{"compound": "SiO2(101) surface in the α-cristobalite phase with a silanol number of 4.9 OH/nm² (single silanols)", "system": "etch step (*O)3ZrF + HCl(g) → (*O)2ZrClF···*OH (HCl adding across the Zr-O back bond; Zr in place of the reacting Si atom), 1.63 nm² slab model", "method": "HSE06-D3(BJ)//r2SCAN+rVV10 with a CCSD(T) cluster correction", "remark": "not checked against measurements; a lower adsorbed state, with the proton already passed, may exist", "adsorption energy before reaction (negative if bound) [eV]": -0.48}
{"compound": "Si(111) covered by 1 ML F (one per top Si atom)", "system": "etch step (*Si)3SiF + FNO(g) → (*Si)2SiF2 + *Si(NO) (FNO breaking the Si-Si back bond), A = 1.15 nm² per surface cell", "method": "r2SCAN+rVV10", "remark": "not checked against measurements", "adsorption energy before reaction (negative if bound) [eV]": -0.37}